Simulation summary

Crystal; Case; Functional; Remark; Result
amorphous InGaZnO₄ with a low mass density of 5.53 g cm⁻³; "O atom (neighbours Zn at 1.85 Å (which has 3 O), Ga at 1.91 Å (4 O), In at 2.21 Å (6 O), In at 2.41 Å (6 O); 2.69 Å from the defect) at interstitial H (charge 0; as H on metal; nearest metals Zn at 1.8 Å, Zn at 1.8 Å, Zn at 2.8 Å, Ga at 3.1 Å and Ga at 3.1 Å)"; HSE06 on r2SCAN geometries; "a learned potential made the glass; the structure isn't a minimum in HSE06; this form is never the stable one in HSE06"; "s-projected atomic spin population (PAW sphere) 0.002 electrons; np↑ − np↓ within the atomic PAW sphere 0.052 electrons"
amorphous In-Ga-O with In:Ga = 1:5; "O atom (neighbours Ga at 1.89 Å (which has 3 O), Ga at 1.92 Å (4 O), In at 2.24 Å (6 O); 2.03 Å from the defect) at an O vacancy holding one H (charge 0; as H on metal; the missing O was bonded to 3 Ga; nearest metals Ga at 1.6 Å, Ga at 1.9 Å, Ga at 2.3 Å, Ga at 3.4 Å and Ga at 3.6 Å)"; LAK on r2SCAN geometries; "a learned potential made the glass; this form is never the stable one in HSE06"; "s-projected atomic spin population (PAW sphere) 0.007 electrons; np↑ − np↓ within the atomic PAW sphere 0.068 electrons"
amorphous phase of In-Ga-Zn-O with 1:2:1 cation stoichiometry; "Ga atom (neighbours O at 1.82, 1.84, 1.85 and 1.90 Å; nearest metal Zn at 3.17 Å; 4.66 Å from the defect) at an O vacancy (charge +1; the missing O was bonded to 2 Ga and 1 Zn; nearest metals Zn at 1.8 Å, Ga at 1.8 Å, Ga at 2.9 Å, Ga at 3.2 Å and Ga at 3.2 Å)"; r²SCAN; "a learned potential made the glass; this form is never the stable one in HSE06"; "s-projected atomic spin population (PAW sphere) 0.002 electrons; np↑ − np↓ within the atomic PAW sphere 0.002 electrons; net spin of d character in the atom's projector augmented-wave sphere 0.001 electrons"
amorphous Ga-Zn-O with Ga:Zn = 1:1; "Ga atom (neighbours O at 1.84, 1.85, 1.87 and 1.87 Å; nearest metal Ga at 2.89 Å; 4.46 Å from the defect) at an O vacancy (charge +1; the missing O was bonded to 3 Ga; nearest metals Ga at 1.9 Å, Ga at 2.3 Å, Zn at 2.8 Å, Ga at 3.0 Å and Zn at 3.4 Å)"; HSE06 on r2SCAN geometries; "a learned potential made the glass; this form is never the stable one in HSE06"; "s-projected atomic spin population (PAW sphere) 0.003 electrons; np↑ − np↓ within the atomic PAW sphere 0.003 electrons; net spin of d character in the atom's projector augmented-wave sphere 0.000 electrons"